Relaxed structures from a DFT study of amorphous Ir65Ta35; melt-quenched

They can include metastable forms, forms that only their symmetry keeps from distorting, and reference structures, such as a clean host or a free molecule. Many lattices were held, and may come from another functional. Learned potentials proposed many of the starting structures, and made any amorphous part.

A cell of the glass (91 Ir and 49 Ta atoms), relaxed in PBEsol with its volume free:
140
Lattice="13.0302 0 0 0 13.0302 0 0 0 13.0302" pbc="T T T"
Ta 8.149 6.129 0.102
Ir 12.101 4.175 0.319
Ir 5.565 6.484 0.336
Ir 2.62 1.018 0.828
Ir 10.214 2.289 0.763
Ta 1.671 3.624 0.832
Ir 9.811 8.106 0.763
Ir 7.132 8.804 0.787
Ta 4.625 9.344 0.796
Ir 12.756 1.657 0.898
Ir 9.446 12.926 0.873
Ir 3.152 7.136 1.203
Ta 12.342 8.98 1.182
Ta 7.233 11.42 1.241
Ir 6.562 4.048 1.264
Ir 0.543 6.073 1.292
Ir 1.991 9.528 1.368
Ir 0.704 12.014 1.482
Ir 4.838 12.434 1.504
Ir 4.011 4.702 1.633
Ta 10.891 6.031 1.746
Ir 10.141 10.561 1.924
Ir 7.241 1.184 2.06
Ir 9.075 4.165 2.1
Ta 4.888 2.127 2.227
Ta 11.465 12.807 2.646
Ir 8.001 6.69 2.7
Ta 11.58 3.326 2.874
Ta 5.406 6.768 2.914
Ta 0.931 1.461 3.031
Ta 8.259 9.21 3.076
Ir 5.778 10.043 3.076
Ir 9.566 1.619 3.186
Ir 0.742 8.062 3.21
Ta 2.964 11.075 3.154
Ta 2.195 5.792 3.276
Ir 10.94 8.134 3.323
Ir 2.677 3.214 3.381
Ir 12.362 10.473 3.391
Ir 3.44 8.508 3.501
Ir 8.496 12.227 3.464
Ir 3.371 0.487 3.652
Ir 12.421 5.877 3.911
Ta 7.365 3.036 4.033
Ta 5.927 12.598 3.956
Ir 5.102 4.127 4.142
Ta 9.475 5.234 4.398
Ir 0.84 12.349 4.432
Ir 11.987 1.224 4.705
Ir 9.977 10.337 4.731
Ir 0.321 3.572 4.892
Ir 7.021 5.725 5.163
Ir 4.306 6.492 5.237
Ir 8.969 7.673 5.162
Ta 6.324 8.347 5.205
Ir 1.651 9.89 5.173
Ta 4.674 1.86 5.421
Ir 4.487 10.46 5.373
Ir 7.363 10.77 5.442
Ir 9.777 2.661 5.454
Ir 1.696 7.125 5.483
Ta 12.272 8.338 5.518
Ta 10.068 12.773 5.61
Ir 7.631 0.958 5.694
Ir 2.003 1.646 5.661
Ta 2.707 4.28 5.738
Ir 11.249 4.689 5.986
Ir 12.234 10.877 5.999
Ta 2.713 12.269 6.38
Ir 5.551 12.525 6.639
Ir 7.773 3.539 6.892
Ta 3.352 8.616 6.862
Ir 0.067 0.106 7
Ta 5.436 4.539 7.014
Ta 0.359 5.542 6.96
Ir 11.85 2.367 7.081
Ta 9.352 9.324 7.139
Ir 10.958 6.914 7.27
Ta 8.391 6.205 7.432
Ir 5.808 7.109 7.41
Ir 3.094 6.042 7.578
Ir 3.557 2.794 7.657
Ta 6.236 9.864 7.709
Ta 9.471 1.59 7.92
Ir 0.929 8.024 7.937
Ir 1.208 10.728 7.857
Ta 8.086 12.058 7.861
Ta 6.213 1.651 7.951
Ir 10.651 11.932 7.964
Ir 11.757 9.47 8.154
Ir 3.917 10.87 8.271
Ir 10.09 4.347 8.391
Ir 3.871 0.44 8.609
Ta 1.428 1.307 8.812
Ir 12.788 3.592 8.977
Ir 7.766 8.188 8.991
Ir 11.843 0.836 9.349
Ir 12.65 6.121 9.343
Ir 4.683 8.406 9.327
Ta 2.179 4.165 9.358
Ir 6.016 12.015 9.367
Ta 7.592 3.642 9.534
Ir 4.711 5.488 9.557
Ta 10.466 7.546 9.733
Ir 9.609 10.17 9.725
Ta 2.296 9.446 9.895
Ta 12.556 11.302 9.867
Ir 4.948 2.767 9.989
Ir 2.207 6.766 9.992
Ir 7.428 1.066 10.115
Ir 2.216 12.042 10.206
Ir 9.88 2.367 10.341
Ir 8.635 5.796 10.377
Ir 13.011 8.449 10.351
Ta 9.389 12.569 10.628
Ta 6.911 10.125 10.801
Ta 10.96 4.69 10.932
Ta 6.239 7.04 10.943
Ir 4.424 10.57 11.153
Ta 4.167 0.61 11.286
Ir 12.762 2.584 11.281
Ir 2.36 2.622 11.458
Ir 8.552 8.255 11.525
Ir 6.267 4.527 11.603
Ir 0.917 5.083 11.669
Ir 3.922 7.978 11.777
Ir 11.087 9.291 11.801
Ta 0.887 0.344 11.882
Ir 11.154 0.723 11.95
Ta 3.568 5.284 12.011
Ir 0.711 10.422 12.13
Ir 6.394 12.427 12.07
Ir 11.818 6.774 12.29
Ir 8.827 3.812 12.355
Ir 8.93 10.711 12.403
Ta 1.382 7.684 12.453
Ta 6.971 1.927 12.575
Ir 4.553 2.853 12.812
Ta 11.533 11.539 12.94
Ta 2.942 11.528 12.967

A cell of the glass (91 Ir and 49 Ta atoms), relaxed in PBEsol with its volume free:
140
Lattice="13.03 0 0 0 13.03 0 0 0 13.03" pbc="T T T"
Ir 12.841 2.627 0.318
Ta 3.533 7.358 0.391
Ta 2.114 1.614 0.507
Ir 9.927 11.333 0.579
Ta 10.75 0.755 0.719
Ir 4.568 2.476 0.805
Ir 10.345 3.415 0.774
Ta 1.903 4.544 0.792
Ta 8.717 8.812 0.848
Ta 1.938 11.731 0.805
Ir 6.049 6.626 0.996
Ta 8.678 5.545 1.106
Ir 4.749 11.202 1.137
Ir 6.689 3.98 1.193
Ta 6.282 0.565 1.29
Ir 12.439 5.226 1.35
Ir 7.324 11 1.296
Ir 11.429 9.393 1.558
Ir 0.045 0.338 1.842
Ir 1.294 7.136 1.834
Ir 4.161 4.993 2.002
Ir 3.777 0.319 2.207
Ir 2.907 9.434 2.218
Ir 10.458 7.071 2.255
Ta 5.58 8.921 2.259
Ir 8.761 12.942 2.397
Ta 8.533 2.563 2.578
Ir 2.88 2.734 2.825
Ta 0.15 2.766 2.908
Ir 7.91 7.611 3.033
Ta 0.412 9.235 3.001
Ir 10.589 4.508 3.107
Ir 9.076 10.306 3.102
Ta 11.291 11.746 3.158
Ir 10.811 1.602 3.302
Ir 1.639 11.682 3.295
Ir 1.552 4.967 3.377
Ta 5.703 3.357 3.562
Ir 7.903 4.879 3.563
Ir 5.485 6.562 3.608
Ta 12.435 6.422 3.927
Ta 2.993 7.274 3.883
Ir 4.312 11.113 3.867
Ta 6.831 11.475 3.913
Ir 6.8 1.077 4.004
Ir 11.067 8.879 4.214
Ir 0.381 0.631 4.528
Ta 2.978 0.511 4.599
Ir 3.777 4.649 4.681
Ir 6.128 8.912 4.795
Ir 2.365 9.675 4.842
Ir 9.762 6.492 4.879
Ir 12.872 10.799 5.035
Ir 12.601 4.093 5.123
Ta 9.236 0.538 5.177
Ta 8.627 9.028 5.336
Ir 1.943 2.824 5.398
Ta 9.795 3.823 5.438
Ta 7.203 6.314 5.519
Ir 0.275 8.25 5.583
Ir 10.136 11.147 5.631
Ir 4.743 1.91 5.706
Ir 1.528 6.004 5.819
Ir 7.177 3.412 5.862
Ir 11.44 1.812 6.025
Ir 4.415 6.717 6.199
Ir 4.439 9.929 6.393
Ir 7.308 11.07 6.454
Ir 2.029 11.932 6.585
Ta 12.239 12.589 6.629
Ir 6.902 0.851 6.666
Ir 11.839 6.205 6.754
Ta 4.654 12.399 6.834
Ir 2.547 8.312 7.036
Ta 11.179 8.904 6.979
Ta 4.249 4.015 7.122
Ta 0.846 3.999 7.393
Ir 9.155 7.457 7.422
Ta 6.578 8.415 7.357
Ta 2.212 1.301 7.527
Ir 9.085 2.187 7.532
Ir 8.794 4.826 7.662
Ir 6.302 5.52 7.676
Ir 0.408 10.11 7.669
Ir 9.16 12.62 7.73
Ir 11.318 3.75 7.911
Ir 2.682 5.844 8.187
Ta 0.512 7.507 8.327
Ir 4.77 1.519 8.509
Ir 11.134 11.127 8.547
Ta 8.768 10.071 8.584
Ir 5.707 10.576 8.621
Ta 6.803 3.099 8.743
Ta 11.201 1.084 8.833
Ta 4.466 7.589 8.835
Ta 2.778 10.411 8.774
Ir 0.54 12.683 8.899
Ta 6.872 12.757 8.946
Ir 2.768 3.323 9.161
Ta 10.787 6.079 9.192
Ir 0.265 2.411 9.478
Ir 0.222 5.191 9.639
Ta 7.693 6.228 9.707
Ta 9.477 3.482 9.837
Ir 4.847 4.889 9.762
Ir 6.928 8.704 10.033
Ir 4.159 12.31 9.961
Ir 9.575 8.152 10.138
Ir 8.83 1.017 10.152
Ta 12.896 10.194 10.229
Ir 12.315 7.688 10.542
Ir 2.314 1.082 10.563
Ir 4.498 9.509 10.578
Ta 2.684 5.912 10.791
Ir 2.014 8.459 10.781
Ta 10.363 12.015 10.937
Ir 6.307 1.116 11.036
Ir 1.872 11.553 11.141
Ta 4.333 2.652 11.16
Ir 6.885 4.358 11.348
Ir 5.249 7.05 11.292
Ir 11.032 1.986 11.389
Ir 8.407 10.413 11.379
Ta 0.039 0.458 11.545
Ir 1.646 3.538 11.542
Ta 11.994 4.388 11.677
Ir 9.528 5.169 11.684
Ta 5.991 11.537 11.719
Ir 10.929 9.479 11.992
Ir 7.88 7.178 12.193
Ir 0.712 6.455 12.348
Ir 4.027 0.174 12.441
Ta 8.271 2.54 12.503
Ir 4.455 4.855 12.487
Ir 8.161 12.945 12.581
Ir 3.217 9.785 12.68
Ta 11.001 7.013 12.791
Ir 6.055 9.095 12.777
Ir 12.454 11.447 12.867
Ta 0.667 9.019 13.014

A cell of the glass (91 Ir and 49 Ta atoms), relaxed in PBEsol with its volume free:
140
Lattice="13.035 0 0 0 13.035 0 0 0 13.035" pbc="T T T"
Ir 11.036 1.794 0.011
Ir 6.369 4.388 0.219
Ir 3.906 10.101 0.26
Ir 9.222 5.22 0.371
Ir 1.882 12.125 0.42
Ir 11.728 12.27 0.429
Ta 9.055 12.586 0.417
Ta 1.364 3.731 0.771
Ir 5.487 8.023 1.03
Ir 2.909 1.644 1.142
Ir 5.798 1.748 1.116
Ta 7.718 9.94 1.138
Ir 0.288 1.291 1.339
Ta 4.352 12.533 1.286
Ir 12.237 8.067 1.43
Ta 11.258 3.987 1.546
Ir 2.939 7.56 1.724
Ta 0.135 10.527 1.727
Ta 7.135 6.131 1.872
Ta 9.746 7.709 2.07
Ir 10.481 10.461 2.133
Ir 8.104 1.641 2.182
Ta 4.034 5.015 2.23
Ir 0.77 5.814 2.217
Ir 7.051 12.312 2.155
Ir 5.413 10.316 2.398
Ir 10.649 1.747 2.5
Ir 2.663 10.37 2.704
Ir 6.696 3.752 2.809
Ir 9.376 5.317 2.999
Ta 11.95 12.648 3.091
Ta 1.873 13.006 3.157
Ir 2.233 3.525 3.304
Ir 7.05 8.276 3.279
Ta 4.588 1.908 3.354
Ta 1.034 8.266 3.402
Ir 9.269 12.669 3.401
Ir 11.677 6.388 3.629
Ta 4.427 8.415 3.803
Ta 8.594 10.251 3.859
Ir 4.367 12.313 3.875
Ir 0.182 1.865 4.057
Ir 5.334 6.01 4.095
Ir 2.568 6.331 4.126
Ir 11.155 3.586 4.179
Ir 6.831 0.559 4.435
Ta 11.446 8.915 4.43
Ir 0.531 10.841 4.409
Ta 8.585 2.624 4.648
Ir 9.172 7.516 4.829
Ta 0.352 4.695 4.872
Ir 7.623 5.22 4.876
Ir 6.176 10.54 4.945
Ir 10.82 1.073 5.056
Ir 10.832 11.321 5.075
Ir 2.702 1.571 5.198
Ir 5.986 3.08 5.232
Ir 2.661 9.474 5.25
Ta 3.517 4.311 5.443
Ta 10.101 5.083 5.814
Ta 0.194 0.088 5.913
Ta 6.688 7.802 5.943
Ir 2.568 12.017 5.949
Ir 0.491 8.639 6.125
Ta 8.637 12.743 6.112
Ta 4.91 0.268 6.228
Ir 4.041 7.227 6.226
Ir 8.486 10.01 6.367
Ir 12.192 2.68 6.487
Ir 11.528 7.016 6.474
Ir 5.689 5.255 6.694
Ir 1.529 6.098 6.711
Ta 4.602 9.849 6.822
Ir 1.62 3.261 6.85
Ir 8.162 4.08 7.127
Ir 7.01 1.622 7.19
Ir 9.695 1.968 7.23
Ir 11.292 9.815 7.18
Ir 4.387 2.652 7.301
Ir 6.627 11.677 7.425
Ir 10.9 12.504 7.406
Ta 9.526 8.013 7.553
Ta 1.395 10.59 7.711
Ir 12.404 4.911 7.903
Ir 2.485 8.313 7.942
Ta 2.537 0.969 8.073
Ir 7.606 6.436 8.131
Ir 0.009 0.682 8.424
Ir 6.777 9.131 8.353
Ir 3.993 11.891 8.426
Ta 2.906 4.83 8.575
Ta 12.756 7.901 8.718
Ta 6.158 3.862 8.82
Ta 8.976 10.879 8.848
Ta 9.995 5.288 8.893
Ta 5.139 7.053 8.899
Ir 8.476 0.289 8.951
Ir 12.367 11.224 9.104
Ta 11.44 2.548 9.154
Ta 5.633 0.754 9.273
Ir 1.102 3.039 9.408
Ir 8.667 3.103 9.5
Ir 4.307 9.467 9.527
Ir 10.533 9.001 9.892
Ir 3.786 2.523 9.979
Ir 1.839 6.786 10.004
Ir 6.253 11.324 9.98
Ir 1.593 12.245 10.004
Ta 8.133 7.903 10.169
Ir 1.595 9.487 10.201
Ta 12.805 5.215 10.383
Ir 4.685 5.066 10.5
Ir 9.878 1.303 10.91
Ir 12.426 0.51 11.035
Ir 10.404 11.763 10.986
Ir 6.417 2.78 11.133
Ta 7.877 5.074 11.087
Ta 3.741 11.563 11.205
Ir 10.494 4.043 11.31
Ir 2.184 4.422 11.35
Ir 7.475 0.423 11.357
Ta 1.975 1.315 11.501
Ta 10.344 6.807 11.493
Ir 12.621 8.168 11.51
Ir 8.321 10.252 11.504
Ta 3.51 8.061 11.572
Ta 12.958 10.929 11.618
Ta 5.959 9.307 11.675
Ir 12.949 3.014 11.848
Ir 6.105 6.799 11.77
Ir 4.733 0.778 11.9
Ta 4.162 3.242 12.596
Ta 10.562 9.652 12.691
Ir 6.276 11.684 12.705
Ta 1.388 6.636 12.792
Ta 8.551 2.621 12.888
Ir 12.112 5.63 12.921
Ir 3.963 5.844 12.931
Ir 8.356 7.816 12.908
Ir 1.506 9.295 13.011
